Simulation summary

rhombohedral MoCrF₆ in R3̄
functional: DFT (PBEsol)
density of states within about 0.4 eV of the Fermi level: 0.119 states/eV per atom
spin polarisation near the Fermi level: 95.35 %
largest spin moment on one atom: 2.698 μB

tetragonal ZrCo₂Si₂ in I4/mmm
functional: BEEF-vdW
density of states within about 0.4 eV of the Fermi level: 0.593 states/eV per atom

tetragonal Al₅Co₄Rh in P4/mmm
functional: DFT (PBEsol)
density of states within about 0.4 eV of the Fermi level: 0.467 states/eV per atom

SrCa2Zn5Ga4 in C2
functional: DFT (PBEsol)
density of states within about 0.4 eV of the Fermi level: 0.368 states/eV per atom
shear modulus (Hill average): 36.14 GPa
Young's modulus (Hill average): 90.24 GPa
highest zone-centre vibration of the computed cell: 217.5 cm⁻¹
energy of mixing from SrCa2Zn9 and SrCa2Ga9 in the R-3m structure: -38.16 meV/atom
Poisson's ratio (Hill average): 0.248

monoclinic Fe₁₁Si in C2/m
functional: optPBE-vdW
density of states within about 0.4 eV of the Fermi level: 0.943 states/eV per atom
spin polarisation near the Fermi level: 7.08 %
largest spin moment on one atom: 2.370 μB

Hf3Si2 in P4/mbm, Zn substituting for Si, 1 in 12
functional: rMS-RPBEl
density of states within about 0.4 eV of the Fermi level: 0.680 states/eV per atom

tetragonal FeWNb₁₄ in P4/mmm, neutral antisite Fe on the Nb sublattice (Fe_Nb) (site 2 of 5), cell size N_atoms = 32
functional: r2SCAN+rVV10
density of states within about 0.4 eV of the Fermi level: 1.001 states/eV per atom

tetragonal Ni₇Pd in P4/mmm, Ni-site Cu (Cu_Ni) (site 2 of 4), 14.3% Cu doping
functional: WC
density of states within about 0.4 eV of the Fermi level: 1.454 states/eV per atom
spin polarisation near the Fermi level: -54.10 %
net spin moment of the cell: 3.636 μB
largest spin moment on one atom: 0.684 μB

trigonal Sn₃Ag₅Au₃Pd in P3m1, Pd-site Cu (Cu_Pd), 1/4 substitution
functional: HSE06 hybrid DFT
density of states within about 0.4 eV of the Fermi level: 0.294 states/eV per atom

monoclinic SnNbTeS₂Se in Cm
functional: HSE03
density of states within about 0.4 eV of the Fermi level: 0.322 states/eV per atom

orthorhombic ordered In₀.₅Al₀.₅As in Amm2, As-site Si (Si_As) (next to 1 As), 1/18 substitution
functional: DFT (PBEsol)
density of states within about 0.4 eV of the Fermi level: 0.301 states/eV per atom

cubic Cu₅La in F4̄3m, neutral Cu monovacancy (V_Cu) (16-fold site), cell size N_atoms = 24
functional: HSE06 hybrid DFT
density of states within about 0.4 eV of the Fermi level: 0.369 states/eV per atom

Ta3RhCo8 in P2/m, Zr substituting for Ta (next to 10 Co and 2 Rh), 1 in 6
functional: HSE06 hybrid DFT
density of states within about 0.4 eV of the Fermi level: 0.341 states/eV per atom

Cr3Si-type AlMo₃, Mo-site Co (Co_Mo), 8.33% Co doping
functional: TM
density of states within about 0.4 eV of the Fermi level: 0.599 states/eV per atom

Sc3ZnGa2 in P-3m1, Sn substituting for Ga (site 2 of 3), 1 in 12
functional: vdW-DF3-opt1
density of states within about 0.4 eV of the Fermi level: 0.602 states/eV per atom

monoclinic Zn₂PdCaGe in C2, Zn-site Al (Al_Zn) (5-fold site), 1/10 substitution
functional: r2SCAN meta-GGA
density of states within about 0.4 eV of the Fermi level: 0.442 states/eV per atom